Computed values

At the r2SCAN meta-GGA level, the NiAg$_2$Zn$_5$(100) surface (space group I4/mmm) (10.0 Å thick layer) shows a WF of 4.39 eV.
According to BEEF-vdW, the Zr$_3$NbC$_2$N$_2$(11$\bar{2}$0) surface (space group R$\bar{3}$m) (8.1 Å thick layer) has a mean density of states in a window of roughly ±0.2 eV centred on E$_F$ of 0.452 states/eV per atom.